First-principles data

Co<sub>5</sub>V<sub>6</sub>Ge<sub>5</sub> (I-4) was studied in r2SCAN, where its largest atom-resolved magnetic moment equals 0.84 μ_B, its μ<sub>0M</sub> equals 0.05 T, its magnitude of the spin polarization at the Fermi level equals 97 % and its E(lowest non-FM order) − E(FM) equals 5 meV per magnetic atom.
RuCoNaCl<sub>6</sub> (P312) was studied in r2SCAN+U+rVV10, where its largest atom-resolved magnetic moment equals 2.67 μ_B and its μ<sub>0M</sub> equals 0.00 T.
Fe3Cr2O7F7 (Cm) was studied in PBE, where its largest atom-resolved magnetic moment equals 3.76 μ_B, its μ<sub>0M</sub> equals 0.14 T and its E(lowest non-FM order) − E(FM) equals -201 meV per magnetic atom.
Within r2SCAN+U, FeCrO4 (I-4) is found to have a largest atom-resolved magnetic moment of 3.70 μ_B, a μ<sub>0M</sub> of 0.42 T and an E(lowest non-FM order) − E(FM) of -158 meV per magnetic atom.